DFT results

Task: estimate the MS-B86bl result for Ge substituting for Sn in Sc4Au3Sn (R-3m) (1 in 4) (remark: doubtful: it includes the strain energy of another functional's geometry).
Answer: ΔE_sub -0.30 eV

Task: estimate the HISS result for a 2D sheet of CdClI (P2₁/m) (2 ML).
Answer: calculated direct gap Eg,dir 4.203 eV

Task: estimate the r2SCAN result for La₃LuCr₄C₂Si₄ (Amm2).
Answer: volumetric mass density 6.234 g/cm^3, nearest-neighbor distance averaged over all atoms 2.279 Å, unit cell dimension a 5.626 Å, b lattice parameter 5.630 Å, c 15.74 Å and ⟨dNN⟩ for La 2.578 Å

Q: What does rev-vdW-DF2 give for V₄InC₂As (P6̄m2)?
A: The density of states N(E) averaged over approximately EF ± 0.2 eV is 0.647 states/eV per atom.